DFT results

## gallium aluminum nitride Ga₂AlN₃ (P3m1)
PBEsol results
directionally averaged hole effective mass (harmonic mean): 0.468 m0

## potassium bismuth tin oxide KBiSn₂O₆ (C2/m)
PBEsol+U results
directionally averaged hole effective mass (harmonic mean): 1.402 m0

## ordered Ge₀.₂₅Si₀.₇₅ (P3m1)
r2SCAN results
directionally averaged hole effective mass (harmonic mean): 0.214 m0

## Si2C3 (I-4m2), +1.2% uniaxial strain along [001]
r2SCAN results
directionally averaged hole effective mass (harmonic mean): 0.536 m0
strain energy: 1.875 meV atom⁻¹
stress along the uniaxial loading direction (positive for tension): 5.442 GPa

## cesium rubidium tin fluoride CsRbSnF₆ (P3m1)
GLLB-SC results
directionally averaged hole effective mass (harmonic mean): 1.544 m0

## BaMg2PAs (P4mm)
PBE results
directionally averaged hole effective mass (harmonic mean): 0.523 m0
elastic stiffness c11: 82.38 GPa
elastic stiffness c12: 10.43 GPa
elastic stiffness c13: 24.83 GPa
elastic stiffness c33: 63.30 GPa

## B₆N₅P (Cm), +2% biaxial strain in the (010) plane
r2SCAN results
remark: doubtful
directionally averaged hole effective mass (harmonic mean): 0.309 m0

## lanthanum bismuth iron oxide LaBiFe₂O₆ (R3), -1.5% biaxial strain in the (11-20) plane
PBE results
directionally averaged hole effective mass (harmonic mean): 2.066 m0
highest spin moment of any atom: 3.674 μ_B
strain energy: 3.472 meV atom⁻¹
mean biaxial stress (tension positive): -2.821 GPa

## yttrium aluminum indium nitride YAl₃InN₅ (Imm2)
PBEsol results
directionally averaged hole effective mass (harmonic mean): 0.467 m0

## Ca3P4 (Fdd2)
r2SCAN results
directionally averaged hole effective mass (harmonic mean): 1.314 m0

## Ba2SrTi3O9 (Cmmm)
PBE results
remark: doubtful
directionally averaged hole effective mass (harmonic mean): 1.136 m0

## Sr2HfGeO6 (Fm-3m)
revPBE results
remark: doubtful
directionally averaged hole effective mass (harmonic mean): 1.205 m0